Computed values

monoclinic AlZnCsP2 in C2/m, No. 12 was studied in r²SCAN, where its mean distance from the Zn site to its 8 nearest neighbours equals 2.696 Å.